Simulation summary

Compound & Symmetry & Case & measured & Functional & Remark & Result \\
\hline
orthorhombic Nb$_{2}$Ti$_{2}$Si$_{3}$Ge & Pmm2 & - & - & PET-OMAD-S (machine-learned potential) & - & heat of formation -0.48 eV/atom \\
cubic Ag$_{7}$Li & Fm$\bar{3}$m & - & - & GFN1-xTB (tight binding) & - & polycrystalline P-wave velocity 3.795 km s⁻¹; polycrystalline shear wave velocity 1.595 km s⁻¹; Debye temperature (elastic) 203.4 K \\
BCT-ZnO & - & - & ZnO (P63mc): bulk modulus 141.4 GPa & rigid-ion Morse (force field) & - & bulk modulus 138 GPa \\
BiSbSe$_{2}$Te & - & freestanding sheet & - & PBE & - & conduction band minimum below the vacuum level 4.82 eV \\
CuCl & Pm-3m & - & CuCl (nantokite, F-43m): formation enthalpy -137.2 kJ/mol, or -0.711 eV/atom (298 K) & PET-MAD-S 1.6+D3(BJ) (machine-learned potential) & - & heat of formation -0.15 eV/atom \\
monoclinic Ge$_{2}$SiN$_{4}$ & Cc & -4.5% biaxial strain parallel to (010), zero out-of-plane strain & - & PBE & - & conduction-band effective mass 0.51 m_0 \\
trigonal Al$_{2}$MoTi & P3m1 & - & - & PBE & - & electronic DOS in a window of about ±0.4 eV centered on the Fermi energy 0.919 states/eV per atom \\
tetragonal Co$_{5}$Fe$_{2}$ & I4/mmm & -1.5% biaxial strain parallel to (001), zero out-of-plane strain & - & LDA & doubtful & mean NN distance 2.355 angstrom; shortest bond length from Fe to its first coordination sphere 2.355 angstrom; maximum first-shell bond length around iron 2.384 angstrom \\
monoclinic Ti$_{3}$Zr$_{2}$N$_{5}$ & C2/m & at p = 1.5 GPa & - & r²SCAN & - & lattice parameter along the a axis 10.30 angstrom; unit cell dimension b 3.103 angstrom; unit-cell parameter c 7.599 angstrom; density 6.218 g/cc; mean NN distance 2.123 angstrom; shortest bond length from Zr to its first coordination sphere 2.190 angstrom \\
wurtzite SiGe & P6$_{3}$mc & -4.5% strain along [11$\bar{2}$0], no Poisson relaxation & - & PW91 & - & strain energy per atom 23.96 meV atom⁻¹; uniaxial stress (tension positive) -8.030 GPa \\
WSeTe & P-3m1 & - & - & PBE & doubtful: it includes the strain energy of another functional's geometry & heat of formation -0.20 eV/atom \\
monoclinic Fe$_{11}$Mo$_{6}$C$_{5}$ & C2/m & - & - & PBE & - & largest local magnetic moment (spin contribution) 1.900 μB \\
HfWTi2O8 & Pmmm & +0.8% biaxial strain in the (001) plane & - & PET-OMat-S (machine-learned potential) & - & V/N 11.8 Å3/atom \\
ZnCd & Fd-3m & - & - & PBE+SOC & - & electronic DOS in a window of about ±0.2 eV centered on the Fermi energy 0.364 states/eV per atom; ⟨v$_{F}$⟩ 15.34 10⁵ m/s \\
monoclinic Mo$_{3}$WS$_{4}$Te$_{4}$ & Pm & - & - & PBE+D3(BJ) & - & V/N 20.7 Å3/atom \\
Al4Te2SeS & P3m1 & at 4 GPa & - & r2SCAN+D4 & - & wavenumber of the lowest-lying optical phonon at the Brillouin zone centre (negative if imaginary) 35.12 cm^-1 \\